DFT results

formula & space group & functional & result \\
\hline
perovskite ScCrO3 & - & r2SCAN+U & crystal density 4.83 g/cc; decomposition energy (negative if stable) 23 meV atom⁻¹ \\
(010) PrMg3Ni surface & Cmmm & RPBE & H adsorption energy (RPBE) -0.61 eV \\